## ordered Ge0.75Si0.25O2 (space group C2/m), -2.4% uniaxial strain along [001], other dimensions held
rev-vdW-DF2 results
me*: 0.30 m_e

## ordered Ge0.5Si0.5C (space group P-4m2)
LDA results
me*: 0.31 m_e